PbTlK<sub>2</sub> (I-42m, no. 121) | r2SCAN+rVV10 | signed spin polarisation of the current (majority +, minority −): 0.0 % | root-mean-square Fermi speed ⟨v_F²⟩^(1/2): 4.78 10⁵ m/s | smallest unscreened plasma frequency for any polarisation direction: 2.15 eV | ρ<sub>0λ</sub>: 27.5 10⁻¹⁶ Ω m² | resistivity times electron mean free path along the axis where the product is smallest: 15.8 10⁻¹⁶ Ω m² | ρ × λ (worst-case axis): 43.3 10⁻¹⁶ Ω m²
Rh<sub>5</sub>Ni<sub>15</sub>Sc<sub>3</sub>P<sub>6</sub> (R3m, no. 160) | r2SCAN | formation enthalpy: -0.68 eV per atom
ZrBi<sub>2</sub>O<sub>4</sub>Cl<sub>2</sub> (P4/mmm, no. 123) | r2SCAN+rVV10 | lowest optical phonon frequency: 50 1/cm | max. Gamma-point phonon frequency (incl. LO/TO splitting): 620 1/cm | combined spectral width of the hyperbolic regions: 350 1/cm
CaC2-type LuC<sub>2</sub> (I4/mmm, no. 139) | r2SCANh | cell volume per atom: 12.7 Å3/atom